Calculated properties

formula	space group	system	method	remark	result
Rh	#225	decohesion at a (111) layer of zinc atoms substituting for rhodium, 4.0 Zn per nm² or 1 per 4 primitive cells of the plane, neutral cell, cut between atomic planes 2.19 Å apart	RPBE on rescaled r2SCAN geometries	not checked against measurements; may be of another magnetic state	relaxed cleavage energy (sum over both faces) 3.42 J/m²
titanium carbide TiC	#225	Cr replacing Ti, rich limits set by the pure elements or spontaneous vacancies, ignoring other compounds	RPBE on r2SCAN geometries	not checked against measurements	Cr impurity formation energy in the Ti-rich limit, referenced to bulk Cr 0.84 eV; Cr impurity formation energy in the C-rich limit, referenced to bulk Cr 0.34 eV
Re_6 on clean rutile TiO$_{2}$(110)	-	unreacted with the surface	r2SCAN+rVV10	this method missed its lab check; depends on the slab's thickness	ΔE(upright or heaped − flat-lying) -2.08 eV
ZB ZnO containing 16.7% lithium and 16.7% indium (cation basis)	-	stress-free, one quasi-random Zn32Li8In8O48 cell	r2SCAN	not checked against measurements	total energy difference with respect to the wurtzite phase 8.3 meV per formula unit
O abstraction from HCOOH* to give CHOH* and O* on Ru(10$\bar{1}$5) bearing 1.8 PhEt per nm²	-	1.69 nm² cell, PhEt: ethylbenzene	optB88-vdW//rev-vdW-DF2	the same calculation in rev-vdW-DF2 missed its lab check on clean surfaces' barriers; any barrier to entering the layer is left out	TS energy vs. gas-phase reactant -0.53 eV
Ti(CH$_{2}$)* dissociation to Ti* + CH$_{2}$* over Si/Ti-terminated Ti$_{5}$Si$_{3}$(0001)	-	-	harmonic transition-state theory on optB88-vdW//rev-vdW-DF2	the same calculation in rev-vdW-DF2 missed its lab check on barriers; the program warned about an electronic state; the saddle has no imaginary mode on a rigid slab	lg(k$_{fwd}$/s⁻¹) at 200 °C 12.4; lg(k$_{fwd}$/s⁻¹) at 300 °C 12.4; lg(k$_{fwd}$/s⁻¹) at 400 °C 12.5; 300 °C reverse rate constant per site at unit coverages, log10(k/s⁻¹) 9.7
[Cu(C$_{5}$H$_{7}$O$_{2}$)(H$_{2}$O)$_{4}$]⁺(aq) + C$_{5}$H$_{7}$O$_{2}$⁻(aq) ⇌ [Cu(C$_{5}$H$_{7}$O$_{2}$)$_{2}$(H$_{2}$O)$_{2}$](aq) + 2 H$_{2}$O	-	ligand, in any protonation state: acetylacetonate	ωB97M-V/SMD//B3LYP-D4 with no outer waters	this method missed its lab check; the method's mean absolute error on like measurements is 9.3 log units	log stability constant (log₁₀ K) at 25 °C 14.0; standard reaction Gibbs energy at 25 °C -79.7 kJ mol⁻¹
protonolysis reaction ScCl$_{3}$(g) + CH$_{3}$OH(g) → Sc(CH$_{3}$O)Cl$_{2}$(g) + HCl(g)	-	-	collision-limit rate theory on ωB97M-V//ωB97X-D3(BJ)	this method missed its lab check on rates; no saddle was found, and the real rate may be far lower; the pair may be trapped as a complex	common logarithm of an upper bound on the second-order rate coefficient in cm³ molecule⁻¹ s⁻¹ at 100 °C in the infinite-pressure limit -10.8; common logarithm of an upper bound on the second-order rate coefficient in cm³ molecule⁻¹ s⁻¹ at 200 °C in the infinite-pressure limit -10.6; common logarithm of an upper bound on the second-order rate coefficient in cm³ molecule⁻¹ s⁻¹ at 300 °C in the infinite-pressure limit -10.4; common logarithm of an upper bound on the second-order rate coefficient in cm³ molecule⁻¹ s⁻¹ at 400 °C in the infinite-pressure limit -10.3
wurtzite GaN	P63mc	Mn on Ga's site next to interstitial H, in its lowest form at each charge	DD-r2SCAN	the pair may not be bound; not checked against measurements	(2+/+) CTL above the VBM 0.39 eV; pressure coefficient of ε(+2/+1) − E$_{V}$ -1 meV/GPa; linear pressure coefficient of E$_{CBM}$ − ε(+2/+1) 38 meV/GPa
chlorinated α-Al$_{2}$O$_{3}$(0001), 5.1 Cl (terminal) and 5.1 OH (bridging) per square nanometre	-	reaction O-H* + TiCl4 → O-TiCl3* + HCl (first ligand exchange), 1.37 nm² cell	r2SCAN+rVV10	-	zero-point vibrational energy (ZPVE) correction to the barrier from the adsorbed state -0.15 eV; zero-point energy correction to the transition-state energy relative to the separated reactants -0.14 eV; ZPE contribution to the adsorption energy of the intact reactant 0.01 eV; vibrational zero-point energy of the separated products relative to the separated reactants -0.15 eV
interstitial hydrogen close to the interface between Al$_{2}$O$_{3}$ and Al$_{0.25}$Ga$_{0.75}$N(0001)	-	2.1 Å into the amorphous Al2O3 from interface 2, the N face, (000-1), of Al0.25Ga0.75N against Al2O3, bonded to 1 O at charge +1, bonded to 2 Al at charge -1, Fermi level at the VBM of Al0.25Ga0.75N, against H2 molecules	HSE06	one site in one model; its depth differs with its charge; not checked against measurements	formation energy, charge state -1 3.86 eV
aminated m-HfO$_{2}$(001) (bridging NH$_{2}$: 3.8 nm⁻², bridging OH: 3.8 nm⁻²)	-	band of the antisymmetric Hf-O stretch of OH bonded to two Hf (4 modes per cell), 1.1 nm² cell	PBEsol	not checked against measurements; less sure, as it couples to atoms that were held	IR intensity per cell with the field normal to the surface 4.8 km/mol
hafnium zirconium oxide HfZrO$_{4}$	#7	complex of Al replacing Zr and C replacing O, polar orthorhombic phase, Hf and Zr in alternate (001) planes, charge 0, spin 1/2, on the O site with 1 Hf and 2 Zr at a mean 2.11 Å, about C1 symmetry, nucleus: C with 1 O at 1.48 Å, 1 Al at 1.94 Å and 1 Hf at 2.31 Å, part of the defect and with the most spin	PBEsol on HSE06 geometries	-	isotropic HFCC for ¹³C 66.3 MHz; axial component b of the carbon-13 hyperfine tensor (A∥ = a + 2b) 62.1 MHz; Voronoi atomic spin population ρ 0.698 electrons
first TS in F⁻-mediated Si-Si bond cleavage of the silicon cluster SiH$_{2}$(SiH$_{3}$)-SiH$_{3}$ in water	-	6 further explicit waters, etchant at 1 mol/L, associative path; at this point: Si-F forms	ωB97M-V/SMD//B3LYP-D4	-	Wiberg index of the scissile Si–Si bond to the leaving group 0.89; net atomic charge of the silicon centre from intrinsic atomic orbitals 0.38 e; IAO partial charge of the leaving silicon atom 0.26 e; WBI of the forming Si–F bond 0.17
monolayer MoSe$_{2}$ with an adsorbed In_5 cluster	-	unreacted with the surface	rev-vdW-DF2	the same calculation in r2SCAN+rVV10 missed its lab check; a larger cell may hold a lower, longer shape	ΔE(upright or heaped − flat-lying) 0.12 eV
niobium nitride Nb$_{4}$N$_{3}$	#139	vanadium diffusing by the vacancy mechanism, on Nb's site, paired with a vacancy of Nb	PBEsol on r2SCAN geometries	-	V magnetic moment at the saddle point 0 μB